Simulation summary

[PBEsol] adsorbate-free Si(001)-(2x1), band of the symmetric Si-H stretch of SiH3 bonded to Ge (one mode per cell) at the reacting site after the step SiH4(g) → SiH3* + H* (at neighbouring atoms of two dimers in one row (bare Ge and bare Ge)), 2.4 nm² supercell (remark: not checked against measurements; the product may have lower forms): IR intensity per cell with the field normal to the surface = 18 km/mol
[PBEsol] alpha-cristobalite SiO2 (101) surface carrying 4.9 × 10¹⁴ single silanols/cm², band of the O-H stretch of OH bonded to Si (2 modes per cell) at the reacting site before the step O-H* + Ru(EtCp)(dmpd) → O-Ru(EtCp)* + Hdmpd (dmpd = 2,4-dimethylpentadienyl), 1.6 nm² supercell (remark: not checked against measurements; rough, from few k-points): infrared intensity per cell, sum of the two in-plane polarizations = 790 km/mol